Calculations on a slab model of the monoclinic ZrO2 (110) surface (P21/c, free-standing, 16 cation layers) (zero adsorbate coverage) with r2SCAN+rVV10 (remark: not checked against measurements) yield a spacing between cation layers 1 and 2 (counted from the surface, mean of both faces) of 1.272 Å, a spacing between cation layers 2 and 3 (counted from the surface, mean of both faces) of 2.271 Å, a spacing between cation layers 3 and 4 (counted from the surface, mean of both faces) of 1.454 Å, a spacing between cation layers 4 and 5 (counted from the surface, mean of both faces) of 2.155 Å, a spacing between cation layers 5 and 6 (counted from the surface, mean of both faces) of 1.503 Å and a spacing between cation layers 6 and 7 (counted from the surface, mean of both faces) of 2.128 Å.
Calculations on a free-standing (-111) film of 2 cation layers cut from monoclinic (P21/c) HfO2 (with 4 H2O taken up on each face per 44 Å² cell) with r2SCAN+rVV10 (remark: not checked against measurements) yield a spacing between cation layers 1 and 2 (counted from the surface, mean of both faces) of 3.125 Å.
Calculations on a slab model of the monoclinic Hf0.5Zr0.5O2 (-111) surface (P21/c, free-standing, 5 cation layers) (interleaved Hf and Zr planes, top and bottom surfaces each with 3 H2O adsorbed per 44 Å² cell) with r2SCAN+rVV10 (remark: not checked against measurements) yield a spacing between cation layers 1 and 2 (counted from the surface, mean of both faces) of 3.143 Å and a spacing between cation layers 2 and 3 (counted from the surface, mean of both faces) of 3.154 Å.